Computed values

ωB97X-D3(BJ) predicts that the bimolecular gas-phase abstraction step GeH3 + ZrF4 → GeH3F + ZrF3 has a length of the reacting Zr–F bond in the first reactant of 1.90 Å, a Mayer bond order (MBO) of the reactive Zr–F bond in the first reactant of 0.92 and a Hirshfeld atomic charge on zirconium in reactant 1 of 1.06 e.